compound  symmetry  method  result
YCd3  Cmcm  DFT (r2SCAN)  principal component of the electric field gradient at the yttrium site -3.56 ×10²¹ V/m²; η of the EFG at Y 0.17
Y2BiIrO8  #65  DFT (r2SCAN)  energy above the ground-state hull 39 meV atom⁻¹; atomisation energy per atom 5.49 eV atom⁻¹; density 7.15 g/cm³; SOC-corrected formation energy -2.095 eV atom⁻¹